{"compound": "α-quartz SiO2(0001) with 9.7 geminal silanols per nm²", "system": "etch step (*O)2SiF2 + CF4(g) → (*O)SiF3 + *OCF3 (CF4 breaking the Si-O back bond), 1.44 nm² cell", "method": "RPBE//r2SCAN+rVV10", "remark": "not checked against measurements", "binding energy of the reactant to the surface (negative if bound) [eV]": 0.16, "energy of the product state with respect to the non-interacting reactants [eV]": 3.38, "ΔEr for the best of the sites examined (separated reactants to product) [eV]": 2.61}
{"compound": "InGaZnO4 (amorphous, low density, 5.24 g/cm³)", "system": "Zn atom (bonded to 5 O; 3.76 Å from the defect) at an O vacancy (charge 0; the missing O was bonded to 2 In and 1 Zn; nearest metals In at 1.6 Å, In at 1.7 Å, Zn at 2.2 Å, Ga at 3.2 Å and Zn at 3.3 Å)", "method": "LAK on r2SCAN geometries", "remark": "such values missed their lab check; a learned potential made the glass", "⁶⁷Zn C_Q [MHz]": -30.0}
{"compound": "bare Ru(0001)", "system": "surface Ru atom (bonded to H and 9 Ru; level with the adsorbate-free surface's top heavy atom; one of 3 alike) beside the adsorbed product of the step aniline → NHPh* + H* (aniline dissociates at a bond to H), coverage 0.99 per nm²", "method": "r2SCAN ΔSCF on r2SCAN+rVV10 geometries", "remark": "its lab check passed, but had no case like this; the product may have lower forms", "Ru 3d5/2 binding energy (referenced to the Fermi level, calibrated to one measured line) [eV]": 279.68, "Ru 3d5/2 chemical shift referenced to the substrate's own Ru 3d5/2 line [eV]": -0.31, "Ru 3d5/2 XPS shift due to initial-state effects, measured from the substrate's own peak [eV]": -0.24, "relaxation contribution to the Ru 3d5/2 chemical shift with respect to the substrate peak [eV]": -0.07}